Computed values

- amorphous In-Ga-Zn oxide (In:Ga:Zn = 2:1:3), O atom (bonded to 1 In and 3 Zn; 3.04 Å from the defect) at interstitial H (charge +1; as a hydroxyl; nearest metals In at 2.7 Å, In at 2.8 Å, Zn at 2.8 Å, Zn at 2.8 Å and Ga at 3.1 Å): HSE06 on r2SCAN geometries (remark: such values missed their lab check; a learned potential made the glass; includes a lasting rearrangement of the glass) electric quadrupole coupling constant C_Q of the O-17 nucleus 3.33 MHz
- α-cristobalite SiO2(101) with 4.9 NH2 per nm², etch step (*O)3SiF + HF(g) + HF(g) → (*O)2SiF2 + *OH + HF(g) (HF breaking the Si-O back bond, with a second HF as the proton's relay), 1.63 nm² cell: HSE06-D3(BJ)//r2SCAN+rVV10 (remark: r2SCAN+rVV10 missed its lab check on barriers; a better way to the gas may need less; the surface is metastable, as it has a lower form) overall energy barrier (largest increase from any state to a subsequent one, including desorption) 1.57 eV
- 4H-silicon carbide, C-O pair (C_i–O_i), 4H polytype, charge -2, C1 symmetry, local vibrational mode: the highest of 4 found about its light atoms: DFT (r2SCAN) proportion of the vibrational mode's kinetic energy localised on the carbon of the defect 0.51, E_kin(atom)/E_kin(mode) for one C at 1.47 Å from the defect C 0.42, squared amplitude of the normalized mass-weighted eigenvector on a Si atom 1.74 Å from the defect C 0.03, polar angle θ of the displacement relative to c (defect C) 72 deg
- monoclinic IGZO (InGaZnO4) (space group P2/m), Li-Li pair (Li_Zn–Li_Zn), Ga and Zn ordered in rows, charge -1, spin 1/2, about Cs symmetry, nucleus: O with 1 Li at 1.95 Å and 3 In at 2.12 to 2.14 Å, 2.87 Å from the atom with the most spin, mean of 2 alike: PBEsol on HSE06 geometries ¹⁷O hyperfine coupling (A_xx + A_yy + A_zz)/3 -2.95 MHz, axial component of the ¹⁷O hyperfine tensor, (A∥ − A_iso)/2 -7.17 MHz, electric quadrupole interaction constant eQV_zz/h of O-17 2.53 MHz, site spin magnetisation (Voronoi-cell integration) 0.044 electrons
- monoclinic gallium oxide, C-Fe pair (C_O–Fe_Ga), charge +3, spin 2, on the Ga site with 6 O at a mean 2.00 Å and the O site with 3 Ga at a mean 1.87 Å, about Cs symmetry, nucleus: Ga with 5 O at 1.88 to 2.03 Å, 3.52 Å from the atom with the most spin, mean of 2 alike: hybrid DFT (HSE06) ⁶⁹Ga quadrupolar coupling constant C_Q 21.6 MHz, asymmetry parameter of the electric-field-gradient (EFG) tensor 0.42, site spin magnetisation (Voronoi-cell integration) 0.004 electrons, integrated s spin density inside the atomic PAW sphere 0.002 electrons, local p-channel spin population (PAW-sphere projection) 0.002 electrons, atomic d spin population ρ_d (PAW sphere) 0.001 electrons
- one additional C atom incorporated in an amorphous Ti42C17N41 matrix, single model, transition state limiting the easiest long-range path, neighbours N (1.37 Å), Ti (2.12 Å), Ti (2.16 Å), Ti (2.68 Å), ZPE not included: PBEsol on rescaled r2SCAN geometries (remark: not checked against measurements; a most stable site has a host atom moved to another place, and a lower one may have been missed; one hop may have a higher saddle; an unconverged hop may be higher; exchange with the host's own atoms wasn't searched, and may be easier; for H in metallic glasses such barriers are mostly above the measured ones; a learned potential made the glass) activation energy of the diffusion coefficient 1.88 eV
- zinc oxide (ZnO), Ga-Na pair (Ga_Zn–Na_Zn), C1 geometry, q = 0: HSE06 at r2SCAN's lattice (remark: the defect has a further local mode, which wasn't calculated) average distance between the defect Na atom and 4 neighboring O atoms 2.183 Å
- amorphous In-Ga-Zn-O (In:Ga:Zn = 2:3:1), Ga atom (with a share of the trapped electrons; neighbours O at 1.89, 1.91 and 1.96 Å; nearest metal Ga at 2.49 Å; 2.65 Å from the defect) at interstitial H (charge -1; as a hydroxyl; nearest metals In at 2.3 Å, Ga at 2.5 Å, Ga at 2.6 Å, Ga at 2.7 Å and Zn at 3.0 Å): HSE06 on r2SCAN geometries (remark: such values missed their lab check; a learned potential made the glass; metals trap two of the electrons, and in HSE06 such forms are almost never as stable as charge +1; includes a lasting rearrangement of the glass) C_Q(⁷¹Ga) -24.0 MHz, EFG tensor asymmetry 0.29